First-principles data

monoclinic InGa₂Al₃As₄Sb₂ (space group Cm), -3% uniaxial strain along [100] by PBEsol (remark: without LO-TO splitting) -> top zone-centre optical mode 359 cm⁻¹
α-cristobalite GeO₂ (space group P4₁2₁2), -1% biaxial strain in the (100) plane by rev-vdW-DF2 -> strain energy 0.556 meV/atom, average in-plane stress (tensile positive) -0.699 GPa
monoclinic KHF (space group C2/m) by HSE06 -> calculated smallest direct gap 8.256 eV
tetragonal AgInSn₂ (space group P4/mmm), +4.5% shear strain between [100] and [001] by HSE06 (remark: doubtful) -> strain energy 2.155 meV/atom